With harmonic transition-state theory on RPBE//rev-vdW-DF2, we obtain for the reaction Mo(N(CH3)2)4* → Mo(N(CH3)2)3* + N(CH3)2* on Mo(110) precovered with 14.3 Zn per nm² (1.75 nm² cell) (remark: DFT didn't follow the whole path; may be too fast, as any rise to the separated fragments isn't counted) a log10 of the forward rate constant in s⁻¹ (200 °C) of -19.5, a log10 of the forward rate constant in s⁻¹ (300 °C) of -14.5, a log10 of the forward rate constant in s⁻¹ (400 °C) of -11.1 and a log10 of the reaction probability per collision from the gas (300 °C) of -31.7.